r2SCAN+rVV10 predicts that the reaction Sn-O + HCl → Sn-Cl + H-O of one molecule with one Sn-O bond in a-SnO2 (scission of one 1.97 Å bond chosen for its low-energy product, with 5 O around the attacked tin and 2 Sn subtending 142° at the leaving oxygen) (remark: this method missed its lab check on reaction energies; a learned potential made the glass; other bonds change too; the search is unsure in glasses with a metal; the molecule falls apart with no barrier; the attacked bond doesn't fully break) has a ΔrG at 25 °C and gas partial pressures of 1 bar each of 0.12 eV, a ΔrG at 400 °C and gas partial pressures of 1 bar each of 0.77 eV and a ΔrG at 900 °C and gas partial pressures of 1 bar each of 1.61 eV.
r2SCAN+rVV10 predicts that the reaction Si-O + NH3 → Si-NH2 + H-O of one molecule with one Si-O bond in a-Hf2Si2O5N2 (selected typical bond: 1.6 Å, target Si coordination: 2 O and 2 N, leaving O coordination: 1 Si and 2 Hf, angles to the bond at that O: 94°, 154°) (remark: this method missed its lab check on reaction energies; a learned potential made the glass; other bonds change too; the search is unsure in glasses with a metal) has a ΔrG at 25 °C and gas partial pressures of 1 bar each of 1.45 eV, a ΔrG at 400 °C and gas partial pressures of 1 bar each of 2.13 eV and a ΔrG at 900 °C and gas partial pressures of 1 bar each of 3.01 eV.
r2SCAN+rVV10 predicts that the reaction Al-O + HCl → Al-Cl + H-O of one molecule with one Al-O bond in a-LaAlO3 (for a representative 1.76 Å bond between the Al under attack (bound to 4 O) and the leaving-group O (bound to 2 Al and 1 La, at 120° and 134° to the bond)) (remark: this method missed its lab check on reaction energies; a learned potential made the glass; other bonds change too; the search is unsure in glasses with a metal; the molecule falls apart with no barrier; the attacked bond doesn't fully break) has a ΔrG at 25 °C and gas partial pressures of 1 bar each of 1.38 eV, a ΔrG at 400 °C and gas partial pressures of 1 bar each of 2.00 eV and a ΔrG at 900 °C and gas partial pressures of 1 bar each of 2.81 eV.
r2SCAN+rVV10 gives the reaction P-O + HBr → P-Br + H-O of one molecule with one P-O bond in amorphous Si28B6P4O75 (BPSG, 3 B : 2 P : 14 Si) (d(P–O) = 1.58 Å, site selected for a low-lying TS and product, P attacked (4 O neighbours), O leaving (1 P + 1 Si, at 137° to the bond)) (remark: this method missed its lab check on reaction energies; the glass is a bond-switching model) a ΔrG at 25 °C and gas partial pressures of 1 bar each of 0.53 eV, a ΔrG at 400 °C and gas partial pressures of 1 bar each of 1.10 eV and a ΔrG at 900 °C and gas partial pressures of 1 bar each of 1.83 eV.
r2SCAN+rVV10 gives the reaction Ga-O + NH3 → Ga-NH2 + H-O of one molecule with one Ga-O bond in a-Ga2O3 (one typical bond, r = 1.88 Å, θ(Ga–O–Ga) = 123°/136° to it, nearest neighbors of attacked Ga: 4 O, of leaving O: 3 Ga) (remark: this method missed its lab check on reaction energies; a learned potential made the glass; other bonds change too; the search is unsure in glasses with a metal; the attacked bond doesn't fully break) a ΔrG at 25 °C and gas partial pressures of 1 bar each of 0.99 eV, a ΔrG at 400 °C and gas partial pressures of 1 bar each of 1.65 eV and a ΔrG at 900 °C and gas partial pressures of 1 bar each of 2.49 eV.